DFT results

compound & symmetry & theory & remark & hole mass (harmonic mean over directions) [m_e] \\
\hline
Cs5RbO2Br2 & I4/mmm, No. 139 & PBE & doubtful: the gap is so narrow that the bands may be inverted & 0.896 \\